DFT results

GGA-PBEsol predicts that ordered Ge1.5Sn1.5N4 [R-3m] (remark: without LO-TO splitting) has an ω_max(Γ) of 751 cm-1. PET-OMat-S (machine-learned potential) gives SnGeO4 [Cmmm] (+2% biaxial strain in the (001) plane, other dimensions held) (remark: without LO-TO splitting) an ω_max(Γ) of 689 cm-1.